crystal  method  remark  result
cubic calcium oxide (100) with a hexagonal PtSn(10$\bar{1}$0) overlayer  r²SCAN+rVV10 with HSE06 band edges  this method failed a lab check: a barrier's change between two metals on one substrate  electron Schottky barrier 2.23 eV; hole Schottky barrier 3.08 eV
orthorhombic distrontium germanide (001) with a cubic palladium diarsenide (111) overlayer  r²SCAN+rVV10 with HSE06 band edges  this method failed a lab check: a barrier's change between two metals on one substrate  electron Schottky barrier 0.52 eV; hole Schottky barrier 0.26 eV
orthorhombic scandium(III) telluride (001) with a cubic LuPd(110) overlayer  r²SCAN+rVV10 with HSE06 band edges  this method failed a lab check: a barrier's change between two metals on one substrate  electron Schottky barrier 0.12 eV; hole Schottky barrier 0.21 eV
silver(111) deposited on bismuth oxide (010)  r²SCAN+rVV10 with HSE06 band edges  -  electron Schottky barrier 1.28 eV